First-principles data

We ran optB88-vdW on tantalum ruthenium selenide (Ta₃RuSe₈) (space group Cm, no. 8) and found that its density of states within about 0.4 eV of the Fermi level is 0.452 states/eV per atom. When MoTiS₂Se₂ (space group Pm, no. 6) is calculated with HISS, the density of states within about 0.4 eV of the Fermi level is 0.056 states/eV per atom. We ran GGA-PBEsol on the neutral Au self-interstitial in AuCu₂Sn₃ intermetallic (space group P-3m1, no. 164) (calculated in a cell of 36 atoms) and found that its density of states within about 0.4 eV of the Fermi level is 0.311 states/eV per atom. We ran optB88-vdW on Y8C3N (space group R-3m) and found that its density of states within about 0.4 eV of the Fermi level is 0.799 states/eV per atom. We ran HSE06 on Cu-site Ni in Cu₆YO₈Cl (space group Fm-3m, no. 225) (on 1 of 12 sublattice sites) and found that its density of states within about 0.4 eV of the Fermi level is 0.346 states/eV per atom. We ran HSE06 on Sb substituting for As (8-fold site) in WAs2 (space group C2/m) (1 in 24) and found that its density of states within about 0.4 eV of the Fermi level is 0.292 states/eV per atom. We ran GGA-PBEsol on Mo substituting for Hf (13-fold site) in Hf6CoGa2 (space group P-62m) (8.33% Mo) and found that its density of states within about 0.4 eV of the Fermi level is 0.877 states/eV per atom. We ran r2SCAN+D3(BJ) on copper silver rhodium iodide (CuAgRhI₆) (space group R3, no. 146) and found that its density of states within about 0.4 eV of the Fermi level is 0.770 states/eV per atom and its energy of mixing from Cu2RhI6 and Ag2RhI6 in the R-3 structure is 1.546 meV/atom. When a neutral vacancy on the Ga sublattice (4-fold site) in barium gallium oxide (Ba₆Ga₅O) (space group R-3c, no. 167) (calculated in a cell of 24 atoms) is calculated with r2SCAN+SOC (remark: doubtful: the average over energy may be far from the value at the Fermi level itself, and can even change the other way), the density of states within about 0.4 eV of the Fermi level is 0.560 states/eV per atom. We ran r2SCAN+rVV10 on U-site La in U₂Co₂In intermetallic (space group P4/mbm, no. 127) (on 1 of 12 sublattice sites) and found that its density of states within about 0.4 eV of the Fermi level is 1.460 states/eV per atom. We ran HSEsol on hafnium tantalum molybdenum carbide (Hf₂Ta₃Mo₃C₈) (space group P1, no. 1) and found that its density of states within about 0.4 eV of the Fermi level is 0.216 states/eV per atom. When Ag₂₁AlSn₂ intermetallic (space group Immm, no. 71) is calculated with GGA-PBEsol, the density of states within about 0.4 eV of the Fermi level is 0.258 states/eV per atom and the energy of mixing from Ag7Al and Ag7Sn in the Fm-3m structure is -2.806 meV/atom.